Simulation summary

| crystal | symmetry | system | theory | remark | mean electron effective mass [electron masses] |
|---|---|---|---|---|---|
| monoclinic K2Ge2Se5 | No. 14 | - | PBEsol+D3 | - | 0.36 |
| α-SnSe | Pnma | - | OFR2 | - | 0.22 |
| monoclinic C10H6B2F4N4 | No. 12 | under 6 GPa | LDA | - | 3.76 |
| monoclinic Mg2Sn2PAs3 | No. 6 | - | AK13 | - | 0.14 |
| trigonal Pb2Mg4SSe5 | No. 156 | cell parameters taken from Pb2Cd4SSe5 | HSE06 | - | 0.84 |
| tetragonal CaNbNO2 | No. 140 | - | r²SCAN | doubtful | 0.34 |
| C10Br8N2 | P21/c | at 3 GPa | LDA | - | 1.46 |
| tetragonal CsRb3Pd2H8 | No. 81 | - | HSE06 | - | 0.97 |